Calculated properties

formula, symmetry, functional, (ρλ)_c [10⁻¹⁶ Ω m²]
MgCd2Sn, P4/mmm, DFT-r2SCAN, 8.026